First-principles data

In2TeN in #123 by RPA@r2SCAN (remark: doubtful: the cell and its end members may not have kept one structure) -> energy of mixing ΔE_mix (reference states: InTe and InN, both in space group Fm-3m) 828.2 meV per atom